wurtzite aluminum nitride (space group P6₃mc, No. 186), Be-O pair (Be_Al–O_N), Cs-symmetric defect, net charge 0; r²SCAN; mean separation of the defect's beryllium atom from 3 neighbouring nitrogen atoms: 1.723 Å; mean separation of the defect's oxygen atom from 3 neighbouring aluminum atoms: 1.852 Å; total magnetic moment (spin contribution): 0 Bohr magnetons
wurtzite gallium nitride, Sc-Be pair (Sc_Ga–Beᵢ), Cs-symmetric defect, net charge +2; PBEsol at r2SCAN's lattice; mean separation of the defect's beryllium atom from 3 neighbouring nitrogen atoms: 1.670 Å